Simulation summary

According to r²SCAN, a Ga atom (bonded to 4 O; 3.80 Å from the defect) at interstitial H (charge -1; as H on metal; nearest metals Ga at 1.7 Å, In at 2.1 Å, Zn at 3.5 Å, Ga at 3.6 Å and Ga at 3.8 Å) in a-In–Ga–Zn–O with cation ratio In:Ga:Zn = 1:2:1 (remark: such values missed their lab check; a learned potential made the glass; usually not the lowest form at this charge; includes a lasting rearrangement of the glass) has a C_Q(⁷¹Ga) of -16.5 MHz and a quadrupole asymmetry parameter η of 0.72.